Calculated properties

Task: estimate the GGA-PBEsol result for La4PdSeSO (P-1).
Answer: DOS within ~0.4 eV of EF 0.586 states/eV per atom and energy of mixing ΔE_mix (reference states: La4PdSeS2 and La4PdSeO2, both in space group P2/m) 46.43 meV per atom

Task: estimate the PET-OMat-S (machine-learned potential) result for a neutral Si vacancy (3-fold site) in Sc3Cu4Si4 (C2/m) (33-atom cell, from the pure elements).
Answer: energy of formation 2.48 eV

Q: What does HSE06 hybrid DFT give for the K2Ag2GeS4(001) surface (Fddd, orthorhombic) (10.4 Å thick)?
A: The calculated minimum direct band gap is 3.251 eV.

Q: What does DFT-LDA give for Cr3Si4 (I4/mmm, tetragonal)?
A: The DOS within ~0.4 eV of EF is 0.394 states/eV per atom.

Q: What does GGA-PBEsol give for the (11-20) surface of CsTlO2 (R-3m) (5.3 Å film)?
A: The surface energy γ is 0.33 J m-2.

Task: estimate the PBEsol+SOC result for the Cs4RuO4(001) surface (I4/m, tetragonal) (5.9 Å thick) (remark: not the ground state).
Answer: net magnetization 0.22 Bohr magnetons per atom

Q: What does r2SCAN+SOC give for a neutral Ag-on-Te antisite in Pd4Ag3Te (I4/mmm) (32-atom cell)?
A: The DOS within ~0.4 eV of EF is 0.353 states/eV per atom.

Task: estimate the HSE06 hybrid DFT result for the Ta3NbV(100) surface (C2/m, monoclinic) (13.2 Å thick) (remark: doubtful: it includes the strain energy of another functional's geometry).
Answer: surface energy γ 2.78 J m-2

Task: estimate the SOGGA result for a neutral vacant iridium site (site 1 of 3) in La2Ir4CuSi3 (P-4m2, tetragonal) (30-atom simulation cell, with respect to the elemental phases) (remark: doubtful: it includes the strain energy of another functional's geometry).
Answer: energy of formation 2.95 eV

Task: estimate the HSE06 hybrid DFT result for a neutral oxygen self-interstitial in K2Pb2O3 (I2_13, cubic) (28-atom simulation cell, with respect to the elemental phases) (remark: doubtful: it includes the strain energy of another functional's geometry).
Answer: energy of formation 0.02 eV

Task: estimate the HSEsol result for the NbTi2C3(11-20) surface (P-3m1, trigonal) (9.2 Å thick).
Answer: work function Φ 3.92 eV

Task: estimate the TPSS result for CoRhAs2P2 (Pc, monoclinic).
Answer: electron effective mass 0.57 m_e

Task: estimate the GGA-PBEsol result for LaSc2Ga2 (I4/mmm, tetragonal) (remark: without LO-TO splitting).
Answer: highest-frequency Γ mode without LO–TO splitting 236 1/cm

Task: estimate the HISS result for CaCr2B6 (Immm, orthorhombic).
Answer: DOS within ~0.4 eV of EF 0.286 states/eV per atom

Q: What does r2SCAN+rVV10 give for an oxygen atom occupying a fluorine lattice site in RbScHgF6 (P312, trigonal) (dopant: O, 2.78%)?
A: The net spin magnetic moment per cell is 1 μB and the maximum site-projected spin moment is 0.886 μB.

Task: estimate the PET-OMat-S (machine-learned potential) result for an aluminum atom occupying a zinc lattice site in Pd8AuZn2 (Immm, orthorhombic) (substituted fraction x = 1/6).
Answer: substitution energy E_sub -1.48 eV